| Formula | Symmetry | Method | min. optical phonon freq. at Γ (imag. as negative) [1/cm] |
|---|---|---|---|
| SnZnTi2 | Pmmm | DFT (PBEsol) | 115.2 |